Zr₄CoAg (space group P4/mmm) by PBEsol => elastic constant C13 98.58 GPa, elastic constant C33 155.0 GPa, elastic constant C44 56.77 GPa, largest spin moment on one atom 0.605 μB, Poisson's ratio (Hill average) 0.332, longitudinal speed of sound in a polycrystal 4.862 km/s
MgZnGa (space group P6̄m2) by PBEsol => elastic constant C13 42.07 GPa, elastic constant C33 67.38 GPa, elastic constant C44 15.56 GPa, Poisson's ratio (Hill average) 0.349, longitudinal speed of sound in a polycrystal 4.135 km/s, transverse speed of sound in a polycrystal 1.990 km/s